[GAM] Ba4Pt (P2/m): formation enthalpy = -0.3 eV per atom
[HSE06 hybrid DFT] Sc6Ca4O13 (#217): average volume per atom = 18 Å³/atom
[GGA-PBEsol] Ga2In2PSbN2 (#6): average volume per atom = 19 Å³/atom
[GGA-PBEsol] AgYSe2 (#164): bulk modulus K = 68 GPa